Simulation summary

Crystal & Space group & Case & Theory & Result \\
\hline
Mg2CdHgSeTe3 & Pm & - & PET-MAD-S 1.6 (machine-learned potential) & volume 33 Å^3/atom \\
PbO₂ (lead dioxide) & - & film, in (010) orientation,, thickness ≈ 15 Å, S substituted for the outermost O & HSE06 & calculated bandgap energy 0.0 eV \\